Computed values

[r²SCAN+rVV10] clean GaAs(110), surface As atom (bonded to 3 Ga, and to Zr of the adsorbate; 0.2 Å below the adsorbate-free surface's top heavy atom; one of 2 alike) beside intact adsorbed ZrCl4, areal coverage of 0.74 per square nanometer: interatomic distance between bonded As and Ga atoms = 2.44 angstrom, distance from surface As to the bonded Zr atom of the adsorbate = 2.98 angstrom